{"compound": "Ba2N", "space_group": "R-3m, no. 166", "system": "(11-20) slab, 5.9 Å thick layer", "method": "DFT-PBEsol", "nearest-neighbor distance averaged over all atoms [Å]": 2.477, "separation of the film's two opposite outermost atomic planes [Å]": 4.153, "shortest interatomic contact [Å]": 2.407}
{"compound": "HfSiC2", "space_group": "R3m, no. 160", "system": "(11-20) slab, 9.8 Å thick layer", "method": "DFT-PBEsol", "nearest-neighbor distance averaged over all atoms [Å]": 1.926, "separation of the film's two opposite outermost atomic planes [Å]": 8.565, "shortest interatomic contact [Å]": 1.812}
{"compound": "ordered Ge0.5Si0.5O2", "space_group": "Cmmm, no. 65", "system": "(100) slab, 6.1 Å thick layer", "method": "DFT-PBE", "nearest-neighbor distance averaged over all atoms [Å]": 1.755, "separation of the film's two opposite outermost atomic planes [Å]": 5.850, "shortest interatomic contact [Å]": 1.672}
{"compound": "L21 InCu2Sc", "system": "(110) slab, 11.2 Å thick layer", "method": "DFT-PBEsol", "nearest-neighbor distance averaged over all atoms [Å]": 2.710, "separation of the film's two opposite outermost atomic planes [Å]": 9.043, "shortest interatomic contact [Å]": 2.684}
{"compound": "1T-PtTe2", "system": "(10-10) slab, 14.0 Å thick layer", "method": "DFT-PBEsol", "nearest-neighbor distance averaged over all atoms [Å]": 2.649, "separation of the film's two opposite outermost atomic planes [Å]": 12.56, "shortest interatomic contact [Å]": 2.635}
{"compound": "GeS2", "space_group": "P42/nmc, no. 137", "system": "two-dimensional structure, 3-layer", "method": "PBE+D3(BJ)", "nearest-neighbor distance averaged over all atoms [Å]": 2.248, "separation of the outermost nuclei along the surface normal [Å]": 13.74, "mean interlayer spacing ⟨d⟩ [Å]": 5.447}
{"compound": "TiZrSr2O6", "space_group": "I4/m, no. 87", "system": "(100) slab, 11.2 Å thick layer", "method": "DFT (r2SCAN)", "nearest-neighbor distance averaged over all atoms [Å]": 2.048, "separation of the film's two opposite outermost atomic planes [Å]": 10.46, "shortest interatomic contact [Å]": 1.761}
{"compound": "L10 NiFe", "space_group": "P4/mmm", "system": "(110) surface, 10.5 Å film", "method": "DFT-PBEsol", "nearest-neighbor distance averaged over all atoms [Å]": 2.446, "separation of the film's two opposite outermost atomic planes [Å]": 8.714, "shortest interatomic contact [Å]": 2.424}
{"compound": "In2Se5", "system": "sheet", "method": "DFT-PBEsol", "nearest-neighbor distance averaged over all atoms [Å]": 2.577, "separation of the outermost nuclei along the surface normal [Å]": 3.571, "lattice constant a [Å]": 3.921, "b lattice parameter [Å]": 15.26, "mean Se–neighbor distance (3 nearest neighbors) [Å]": 2.643}
{"compound": "PdSe2", "space_group": "Pa-3", "system": "(001) surface, 12.5 Å film", "method": "DFT-PBE", "nearest-neighbor distance averaged over all atoms [Å]": 2.478, "separation of the film's two opposite outermost atomic planes [Å]": 11.07, "shortest interatomic contact [Å]": 2.405}
{"compound": "CaGe", "system": "(001) film, about 8 Å thick, with Gd for the outermost Ca", "method": "DFT (LDA)", "nearest-neighbor distance averaged over all atoms [Å]": 2.767, "separation of the outermost nuclei along the surface normal [Å]": 6.072, "distance from a substituted site to the nearest host atom in the film [Å]": 2.994}
{"compound": "AuInSb2", "space_group": "R3m, no. 160", "system": "(11-20) slab, 4.5 Å thick layer", "method": "DFT-PBE", "nearest-neighbor distance averaged over all atoms [Å]": 2.686, "separation of the film's two opposite outermost atomic planes [Å]": 3.276, "shortest interatomic contact [Å]": 2.630}